Calculated properties

crystal & symmetry & system & functional & remark & result \\
\hline
SbGaO$_{2}$Se & P4mm & - & PBEsol+D3(BJ) & - & directional harmonic mean hole mass ⟨1/m$_{h}$*⟩⁻¹ 0.609 m₀ \\
TaScO$_{4}$ & P2$_{1}$ & +4.5% shear strain between [100] and [010] & LDA & doubtful & directional harmonic mean hole mass ⟨1/m$_{h}$*⟩⁻¹ 3.351 m₀ \\
TiGeO$_{4}$ & I$\bar{4}$ & +1.5% biaxial strain in the (001) plane & BEEF-vdW & doubtful & directional harmonic mean hole mass ⟨1/m$_{h}$*⟩⁻¹ 3.210 m₀ \\
Ag$_{2}$PbGeO$_{4}$ & I222 & - & GGA-PBEsol & - & directional harmonic mean hole mass ⟨1/m$_{h}$*⟩⁻¹ 0.853 m₀; median photon energy of the optical transitions 4.587 eV \\
LiNa$_{2}$SbSe$_{4}$ & I$\bar{4}$ & on the lattice of Na2LiPSe4 & r²SCAN & - & directional harmonic mean hole mass ⟨1/m$_{h}$*⟩⁻¹ 0.899 m₀; median photon energy of the optical transitions 5.264 eV \\
HP1-SiS$_{2}$ & - & - & rev-vdW-DF2 & - & directional harmonic mean hole mass ⟨1/m$_{h}$*⟩⁻¹ 1.407 m₀ \\
CsMg$_{4}$SbBi$_{2}$ & P4/mmm & - & LDA & - & directional harmonic mean hole mass ⟨1/m$_{h}$*⟩⁻¹ 0.204 m₀; polycrystalline shear modulus in the Voigt-Reuss-Hill approximation 18.24 GPa; E$_{Hill}$ 45.13 GPa; C$_{11}$ 65.38 GPa; C$_{12}$ 15.18 GPa \\
Al2Ga3N3As2 & C2 & +3% biaxial strain in the (001) plane & HLE17 & - & directional harmonic mean hole mass ⟨1/m$_{h}$*⟩⁻¹ 0.336 m₀ \\
LaGaO3 & Pm-3m & - & LDA & doubtful & directional harmonic mean hole mass ⟨1/m$_{h}$*⟩⁻¹ 0.913 m₀ \\
cubic CaSiO$_{3}$ perovskite & - & -1.5% uniaxial strain along [001] & GGA-PBEsol & - & directional harmonic mean hole mass ⟨1/m$_{h}$*⟩⁻¹ 0.870 m₀; strain energy E$_{s}$ 1.958 meV/atom; tension-positive uniaxial stress -4.579 GPa \\
hafnon (HfSiO$_{4}$) & - & - & AM05 & - & directional harmonic mean hole mass ⟨1/m$_{h}$*⟩⁻¹ 2.243 m₀ \\
NbNaO$_{3}$ & P4mm & +1.8% shear strain between [001] and [110] & LDA & doubtful & directional harmonic mean hole mass ⟨1/m$_{h}$*⟩⁻¹ 1.565 m₀ \\
CuCAsS & R3m & - & GGA-PBEsol & - & directional harmonic mean hole mass ⟨1/m$_{h}$*⟩⁻¹ 0.548 m₀ \\
ZnCu$_{2}$SiSe$_{2}$Te$_{2}$ & C2 & - & r²SCAN & - & directional harmonic mean hole mass ⟨1/m$_{h}$*⟩⁻¹ 0.268 m₀; polycrystalline shear modulus in the Voigt-Reuss-Hill approximation 29.28 GPa; E$_{Hill}$ 76.05 GPa; Poisson's ratio (Hill) 0.299; longitudinal wave velocity of the polycrystalline aggregate 4.292 km/s \\
Sn$_{4}$CdZnSr$_{4}$O$_{2}$S$_{12}$ & P$\bar{4}$ & - & r²SCAN & doubtful & directional harmonic mean hole mass ⟨1/m$_{h}$*⟩⁻¹ 1.681 m₀ \\
NbNO$_{5}$ & P4/nmm & - & GGA-PBEsol & - & directional harmonic mean hole mass ⟨1/m$_{h}$*⟩⁻¹ 2.044 m₀; polycrystalline shear modulus in the Voigt-Reuss-Hill approximation 74.82 GPa; E$_{Hill}$ 193.2 GPa; C$_{11}$ 408.9 GPa; C$_{12}$ 81.80 GPa \\